Formula  System  Method  Remark  Decadic logarithm of the unimolecular rate constant (s⁻¹) for reaction of the adsorbed complex at 100 °C  Decadic logarithm of the unimolecular rate constant (s⁻¹) for reaction of the adsorbed complex at 200 °C  Decadic logarithm of the unimolecular rate constant (s⁻¹) for reaction of the adsorbed complex at 300 °C  Decadic logarithm of the unimolecular rate constant (s⁻¹) for reaction of the adsorbed complex at 400 °C
monoclinic HfO2(-111) hydroxylated to 2.3 terminal OH/nm² and 2.3 bridging OH/nm², with 2.3 H2O/nm²  reaction O-H* + WF6 → O-WF5* + HF (first ligand exchange), 1.31 nm² surface cell  transition-state theory on rev-vdW-DF2//r²SCAN+rVV10  r2SCAN+rVV10 missed its lab check on barriers; a higher saddle may lie on the way; the products lie above the transition state  -0.2  2.7  4.5  5.8